DFT results

Within LDA, MnTiO₄ (No. 65) (remark: not the ground state; doubtful) is found to have a density of states within about 0.2 eV of the Fermi energy of 0.076 states/eV per atom and a degree of spin polarisation around E_F of 41.58 %.

SrAl₂SnO₆ (No. 123) (under 8 GPa pressure) was studied in LDA, where its density of states within about 0.2 eV of the Fermi energy equals 0.177 states/eV per atom.

Within PBEsol+SOC, ScPd₃ (No. 221) (at the lattice parameters of LaPd₃) is found to have a density of states within about 0.2 eV of the Fermi energy of 0.645 states/eV per atom and a mean carrier speed at the Fermi energy of 3.639 10⁵ m/s.

Within r2SCAN, RbLaSn₂S₆ (No. 123) is found to have a density of states within about 0.2 eV of the Fermi energy of 0.150 states/eV per atom.

Hf₂Nb₂VC₅ (No. 160) (under 3 GPa pressure) was studied in PBEsol, where its density of states within about 0.2 eV of the Fermi energy equals 0.340 states/eV per atom.

TaMoS2Se2 (P-6m2) (+3% uniaxial strain along [1-100], other dimensions held) was studied in PBE+D3(BJ), where its density of states within about 0.2 eV of the Fermi energy equals 0.450 states/eV per atom, its strain energy equals 9.658 meV per atom and its uniaxial stress (+ tensile, − compressive) equals 5.303 GPa.

Within LAK, Zr2Ag (I4/mmm) (at 6 GPa) is found to have a density of states within about 0.2 eV of the Fermi energy of 0.575 states/eV per atom and a mean carrier speed at the Fermi energy of 4.532 10⁵ m/s.

Within PBE, rock-salt VO is found to have a density of states within about 0.2 eV of the Fermi energy of 1.252 states/eV per atom and a mean carrier speed at the Fermi energy of 4.116 10⁵ m/s.

V2O5 (I4/mmm) was studied in MS2, where its density of states within about 0.2 eV of the Fermi energy equals 0.259 states/eV per atom.

C15 TaV₂ was studied in r2SCAN, where its density of states within about 0.2 eV of the Fermi energy equals 1.314 states/eV per atom.

rutile WO₂ (No. 136) was studied in PBE (remark: doubtful), where its density of states within about 0.2 eV of the Fermi energy equals 0.249 states/eV per atom.

ZrGa2-type TiAl₂ ([001] axis strained uniaxially by +1.5%) was studied in PBE, where its density of states within about 0.2 eV of the Fermi energy equals 0.440 states/eV per atom, its strain energy equals 1.684 meV per atom and its uniaxial stress (+ tensile, − compressive) equals 2.263 GPa.

IrAl₂ (No. 123) ((001) in-plane biaxial strain of +1%) was studied in r2SCAN, where its density of states within about 0.2 eV of the Fermi energy equals 0.270 states/eV per atom and its mean carrier speed at the Fermi energy equals 9.650 10⁵ m/s.

Within PBE, ScTaIn₂As₂ (No. 22) (under biaxial strain of +2.25% in the (001) plane, other dimensions fixed) is found to have a density of states within about 0.2 eV of the Fermi energy of 0.505 states/eV per atom.

Within rev-vdW-DF2, Pt2Mo-type VNi₂ ([100] axis strained uniaxially by +2%) is found to have a density of states within about 0.2 eV of the Fermi energy of 0.900 states/eV per atom and a mean carrier speed at the Fermi energy of 3.270 10⁵ m/s.

Within PBE, RuFeCoSi (No. 216) (remark: doubtful) is found to have a density of states within about 0.2 eV of the Fermi energy of 0.429 states/eV per atom and a degree of spin polarisation around E_F of -20.15 %.

Si₂CSn (No. 160) was studied in rev-vdW-DF2, where its density of states within about 0.2 eV of the Fermi energy equals 0.294 states/eV per atom and its mean carrier speed at the Fermi energy equals 9.191 10⁵ m/s.

Si₄C (No. 12) (under 9 GPa pressure) was studied in PBEsol, where its density of states within about 0.2 eV of the Fermi energy equals 0.099 states/eV per atom.

Within PBEsol, CoNiAl2 (P4/mmm) is found to have a density of states within about 0.2 eV of the Fermi energy of 0.573 states/eV per atom and a mean carrier speed at the Fermi energy of 3.817 10⁵ m/s.

Mn₂Fe₂N (No. 65) ([001] axis strained uniaxially by -0.75%) was studied in optB88-vdW, where its density of states within about 0.2 eV of the Fermi energy equals 1.273 states/eV per atom, its degree of spin polarisation around E_F equals 12.55 % and its largest atomic spin magnetic moment equals 1.920 Bohr magnetons.

Within PBEsol, Ag₆GaBi (No. 25) (under biaxial strain of -2.25% in the (001) plane, other dimensions fixed) is found to have a density of states within about 0.2 eV of the Fermi energy of 0.283 states/eV per atom and an average in-plane stress (σ_xx + σ_yy)/2 (tensile > 0) of -5.010 GPa.

Within WC, Ti₂MoN₃ (No. 164) is found to have a density of states within about 0.2 eV of the Fermi energy of 0.506 states/eV per atom.

Within LDA, CoNiGeSi (P21) is found to have a density of states within about 0.2 eV of the Fermi energy of 0.474 states/eV per atom.

WC-type NbN (No. 187) (under biaxial strain of +2.4% in the (10-10) plane, other dimensions fixed) was studied in PBE, where its density of states within about 0.2 eV of the Fermi energy equals 0.099 states/eV per atom.